We ran r2SCAN ΔSCF on F in an interstitial position next to a Lu dopant on a Hf site in m-HfO₂ (charge -2, atom: F with 2 Hf at 2.18 to 2.26 Å, 7 O at 2.31 to 2.79 Å and 1 Lu at 2.44 Å, part of the defect) (remark: such values missed their lab check, which had only other elements) and found that its F 1s core-level shift with respect to F_O in the +1 charge state is -2.35 eV, its initial-state term of ΔE_B(F 1s) (reference: F on the O site, defect charge +1) is -2.19 eV and its final-state component of the F 1s CLS (vs. F_O with q = +1) is -0.16 eV.
We ran HSE06 ΔSCF on r2SCAN+rVV10 geometries on a C atom (in C5H7NiO2; bonded to 3 H and C; one of 2 alike) of the adsorbed product of the step O-H* + Ni(acac)2 → O-Ni(acac)* + Hacac on hydroxylated α-cristobalite SiO₂(101) (single silanols, 4.9 OH/nm²) (areal coverage of 0.61 per square nanometer) (remark: its lab check passed, but had no case like this; the product may have lower forms) and found that its E_B(C 1s) (adsorbate-free surface E_vac = 0, calibrated to one experimental line) is 290.83 eV.